Computed values

We ran DFT-r2SCAN on NaIr₄P₁₂ (space group Im-3) and found that its optical dielectric constant (real part, 633 nm) is 14 and its imaginary part of the dielectric function at 633 nm is 1.8. We ran DFT-r2SCAN on BaCuZnSi₂ (space group I-4m2) and found that its optical dielectric constant (real part, 633 nm) is 5.8 and its imaginary part of the dielectric function at 633 nm is 14. We ran DFT-r2SCAN on Y2NiCu3 (space group Pmm2) and found that its optical dielectric constant (real part, 633 nm) is -7.8 and its imaginary part of the dielectric function at 633 nm is 14. We ran r²SCAN+rVV10 on rock-salt LuBi and found that its optical dielectric constant (real part, 633 nm) is 11 and its imaginary part of the dielectric function at 633 nm is 15. When Ag₃Te (space group I4/mmm) is calculated with DFT-r2SCAN, the optical dielectric constant (real part, 633 nm) is 5.9 and the imaginary part of the dielectric function at 633 nm is 18. When Ca₂AuAl (space group Amm2) is calculated with DFT-r2SCAN, the optical dielectric constant (real part, 633 nm) is -7.6 and the imaginary part of the dielectric function at 633 nm is 9.6. We ran r²SCAN+rVV10 on Hg₅Te₄S (space group R3m) and found that its optical dielectric constant (real part, 633 nm) is 12 and its imaginary part of the dielectric function at 633 nm is 10. We ran DFT-r2SCAN on TaRuRhPt (space group Pmmm) and found that its optical dielectric constant (real part, 633 nm) is 22 and its imaginary part of the dielectric function at 633 nm is 44. We ran DFT-r2SCAN on PtAuZn₂ (space group Pmm2) and found that its optical dielectric constant (real part, 633 nm) is -11 and its imaginary part of the dielectric function at 633 nm is 9.9. We ran DFT-r2SCAN on Ni₂Bi₃ (space group R-3c) and found that its optical dielectric constant (real part, 633 nm) is -8.1 and its imaginary part of the dielectric function at 633 nm is 23. When Ba₂InSn₆ (space group P-3m1) is calculated with DFT-r2SCAN, the optical dielectric constant (real part, 633 nm) is -3.5 and the imaginary part of the dielectric function at 633 nm is 20. We ran DFT-r2SCAN on Mg₂Ni₅Si₄ (space group Fmmm) and found that its optical dielectric constant (real part, 633 nm) is -2.4 and its imaginary part of the dielectric function at 633 nm is 15. When Ni₂HfSi (space group P6₃/mmc) is calculated with DFT-r2SCAN, the optical dielectric constant (real part, 633 nm) is 4.8 and the imaginary part of the dielectric function at 633 nm is 13. We ran DFT-r2SCAN on Fe₂PdAu (space group P4/mmm) and found that its optical dielectric constant (real part, 633 nm) is -11 and its imaginary part of the dielectric function at 633 nm is 18. We ran DFT-r2SCAN on Sr₂MgZn₄Sn₃ (space group P-4m2) and found that its optical dielectric constant (real part, 633 nm) is 6.9 and its imaginary part of the dielectric function at 633 nm is 26. When TiTaPdAu (space group P4mm) is calculated with DFT-r2SCAN, the optical dielectric constant (real part, 633 nm) is 4.0 and the imaginary part of the dielectric function at 633 nm is 31.